## Janus PtSSe, 2D sheet, 5 layers
DFT-LDA results
remark: doubtful
density of states within about 0.2 eV of the Fermi energy: 0.175 states/eV per atom